Crystal	Space group	System	Functional	Conduction band minimum below the vacuum level [eV]
CaTa2O6	C2/m	(010) surface, 3.8 Å film	r2SCAN+D3(BJ)-ATM	3.57
KBa$_{2}$BiO$_{5}$	No. 71	(010) surface, slab thickness = 12.9 Å	PBEsol	3.91